Calculated properties

triclinic Hf₇ZrCN₇ (P1, #1), neutral nitrogen vacancy (V_{N}) (site 5 of 7), 32-atom supercell; PBEsol; mean outward NN displacement Δr around the defect: 0.037 Å; maximum host-atom displacement: 0.070 Å